First-principles data

Formula  Symmetry  Case  Method  Remark  ΔHf [eV/atom]  experiment
cubic BN  F4̄3m, No. 216  -  DFT (PBEsol)  doubtful: it includes the strain energy of another functional's geometry  -1.35  formation enthalpy = -266.8 kJ/mol (cubic (c-BN), 298 K, fluorine combustion calorimetry)
GaAl7  R-3m  -  DFT-LDA  -  0.00  -
monoclinic Mo₂RuIrO₈  P2/m, No. 10  -  DFT (PBEsol)  -  -1.51  -
GeSb2SeTe3  R3m  sheet, 1 layer  DFT (PBE)  doubtful: it includes the strain energy of another functional's geometry  -0.12  -
tetragonal WSi2  I4/mmm  -  PW91  doubtful: it includes the strain energy of another functional's geometry  -0.29  formation enthalpy = -22.2 kcal/mol (298 K)
PbCdF4  R-3m  -  MS2  doubtful: it includes the strain energy of another functional's geometry  -2.20  -
monoclinic BaGa₂As₂  P2₁/c, No. 14  -  PET-OMat-S (machine-learned potential)  -  -0.64  -
tetragonal AlCu  P4/mmm, No. 123  -  DFT-LDA  doubtful: it includes the strain energy of another functional's geometry  -0.16  AlCu (C2/m): formation enthalpy = -9.8 kcal/mol (298 K)
rhombohedral NaInS₂  R3̄m, No. 166  -  MACE-MPA-0 (machine-learned potential)  -  -0.88  -
cubic ordered Mg₀.₇₅Cd₀.₂₅O  Pm3̄m, No. 221  -  DFT (PBEsol)  -  -2.26  -
triclinic ordered Sn₀.₅Si₀.₂₅Ge₀.₂₅O₂  P1, No. 1  -  PBE+D3(BJ)  doubtful: it includes the strain energy of another functional's geometry  -1.78  -
Cu6GaSn  P-6m2  -  r2SCAN+rVV10  -  -0.03  -
tetragonal ordered Hf₀.₅Zr₀.₅SiO₄  I4̄m2, No. 119  -  SevenNet-l3i5+D3(BJ) (machine-learned potential)  -  -3.21  -
β-GaAlO₃  C2/m, No. 12  -  DFT (PBEsol)  doubtful: it includes the strain energy of another functional's geometry  -2.44  -
InGa₂Sb₃Te₉  -  2D sheet  PET-OMat-S (machine-learned potential)  -  -0.16  -
tetragonal ordered Sr₀.₅Ca₀.₅Zr₀.₅Ti₀.₅O₃  I4̄, No. 82  -  r2SCAN+D3(BJ)  -  -3.54  -